crystal  space group  system  functional  result
hexagonal SrAu3Ni2  P6/mmm  -  PBEsol  min. optical phonon freq. at Γ (imag. as negative) 58.24 cm-1
monoclinic Sr2Pd2Ag  C2/c  -  HSE06  min. optical phonon freq. at Γ (imag. as negative) 59.63 cm-1
rhombohedral LaPdCuCd  R3m  -  HSE06  min. optical phonon freq. at Γ (imag. as negative) 67.20 cm-1
Pd2AuAgSn4  P-3m1  -  PBEsol  min. optical phonon freq. at Γ (imag. as negative) 53.89 cm-1
orthorhombic Ta2Cd  Fmmm  -  PET-MAD-S 1.6 (machine-learned potential)  min. optical phonon freq. at Γ (imag. as negative) 64.94 cm-1
hexagonal MgZnGe  P6_3/mmc  -  PBEsol  min. optical phonon freq. at Γ (imag. as negative) -99.61 cm-1
tetragonal Hf2IrPtCu2Al2  P-4m2  -  PET-OMat-S (machine-learned potential)  min. optical phonon freq. at Γ (imag. as negative) 19.78 cm-1
rhombohedral RbCuF6  R-3m  -  optB88-vdW  min. optical phonon freq. at Γ (imag. as negative) -79.59 cm-1
hexagonal Sc3NiGa2Al3  P-62m  -  SevenNet-l3i5 (machine-learned potential)  min. optical phonon freq. at Γ (imag. as negative) 120.2 cm-1
tetragonal ZrTlAl2  P4/mmm  -  vdW-DF2  min. optical phonon freq. at Γ (imag. as negative) 73.66 cm-1
monoclinic C7H5F2NO  P2_1  external pressure of 6 GPa  r²SCAN+D3(BJ)  min. optical phonon freq. at Γ (imag. as negative) 83.25 cm-1
tetragonal CoPtNi2Al4  P4mm  -  PBEsol  min. optical phonon freq. at Γ (imag. as negative) 78.89 cm-1
orthorhombic Ga4AlInN6  Cmmm  [001] axis strained uniaxially by +1.6%  PET-OMat-S (machine-learned potential)  min. optical phonon freq. at Γ (imag. as negative) -148.2 cm-1
rhombohedral InGa3Al4Sb8  R3m  -  MACE-MPA-0+D3(BJ) (machine-learned potential)  min. optical phonon freq. at Γ (imag. as negative) 21.30 cm-1
monoclinic C38H22  P2_1/c  external pressure of 2 GPa  rVV10  min. optical phonon freq. at Γ (imag. as negative) 38.56 cm-1
Pt2Pd2GeSi3  Pm  -  MACE-MPA-0 (machine-learned potential)  min. optical phonon freq. at Γ (imag. as negative) 45.96 cm-1
orthorhombic YGeNO2  I2_12_12_1  -  PBEsol  min. optical phonon freq. at Γ (imag. as negative) -45.73 cm-1
NbSnAs  P4/nmm  -  SevenNet-l3i5 (machine-learned potential)  min. optical phonon freq. at Γ (imag. as negative) 65.98 cm-1
rhombohedral V2WNb2  R-3m  -  HSE06  min. optical phonon freq. at Γ (imag. as negative) 138.9 cm-1
orthorhombic ScRh2Ga  Cmcm  -  MACE-MPA-0 (machine-learned potential)  min. optical phonon freq. at Γ (imag. as negative) 57.32 cm-1
cubic ScIrCoSn  F-43m  -  PET-OMat-S (machine-learned potential)  min. optical phonon freq. at Γ (imag. as negative) 142.0 cm-1
orthorhombic Cs4Li2PBi  Amm2  -  PBEsol  min. optical phonon freq. at Γ (imag. as negative) 34.44 cm-1; strong-absorption onset (α = 10 μm⁻¹) 1.705 eV; reflectance (589 nm) 37.35 %; RI at 589 nm 3.432; Im(ñ) at 589 nm 1.506; RI at 193 nm 1.011
tetragonal YNb2Al4  I4/mmm  -  MACE-MPA-0 (machine-learned potential)  min. optical phonon freq. at Γ (imag. as negative) 95.94 cm-1
tetragonal MgAs2O6  P-42_1m  -  SevenNet-0 (machine-learned potential)  min. optical phonon freq. at Γ (imag. as negative) 108.9 cm-1